Computed values

Sr4PBiSe [I4mm] was studied in MACE-MPA-0+D3(BJ) (machine-learned potential) (remark: without LO-TO splitting), where its highest phonon wavenumber at q = 0 (without LO–TO splitting) equals 268 cm^-1. Within rVV10, U2N3I3 [Pm] is found to have an atomic volume of 23.7 Å3/atom. Within r2SCAN, In2SnGeSe4 [P2/m] is found to have an atomic volume of 25.0 Å3/atom. Within r2SCAN+rVV10, C4H5NO4S [P-1] (+4.5% biaxial strain parallel to (001)) is found to have an E(ε) − E(0) of 2.423 meV per atom and an average in-plane normal stress (+ tensile, − compressive) of 0.774 GPa. Within r2SCAN, MgAgAlSe3 [Cm] (-2% axial strain in the [010] direction) is found to have a calculated E_g of 1.37 eV. TaNi3Si5 [Imm2] was studied in MACE-MPA-0 (machine-learned potential), where its frequency of the lowest Γ-point optical mode (negative values denote imaginary frequencies) equals 94.18 cm^-1. CrTi3C2N2 [P-6m2] was studied in MACE-MPA-0 (machine-learned potential), where its elastic stiffness constant C44 equals 66.67 GPa, its Poisson's ratio ν_H in the Hill approximation equals 0.323, its polycrystalline P-wave velocity equals 9.003 km s⁻¹, its speed of sound (shear waves, polycrystal) equals 4.601 km s⁻¹ and its Debye temperature from elastic constants equals 715.8 K. Within SCAN+rVV10, InAl2GaAs2Sb2 [Cm] is found to have a median ħω of optical transitions of 3.761 eV.